First-principles data

gas-phase dissociative ionization e⁻ + CoCp(CO)(NCMe) → CoCp(NCMe) + CO⁺ + 2 e⁻, NCMe: acetonitrile / B2GP-PLYP-D3(BJ)//ωB97X-D3(BJ) (remark: not checked against measurements; the double hybrid and the other functionals disagree; a ground state's spin is unsure; spin-contaminated) / thermochemical threshold energy at 0 K 16.46 eV
ditantalum nitride (P-31m, trigonal), migration of the C interstitial, ground state C_N with the N atom pushed out, fast direction lying in (001), p(CH4) = p(H2) = 1 bar, infinite dilution, compound formation suppressed / PBEsol + harmonic transition-state theory on rescaled r²SCAN geometries and vibrations (remark: not checked against measurements; the lowest interstitial has a host atom off its site, which may take a high barrier to reach; in the undisturbed crystal it would dissolve less, bind to vacancies more strongly and perhaps move faster; reaching this path from the most stable site may cost more) / log10 of the permeability in atoms/(m s) (100 °C) -25.9